DFT results

Q: What does GGA-PBEsol give for Sn2AgNi3Sb (Cm, monoclinic)?
A: The theoretical energy band gap is 0.00 eV.

Q: What does MGGAC give for Pt3PdNi4 (Pmm2)?
A: The theoretical energy band gap is 0.00 eV.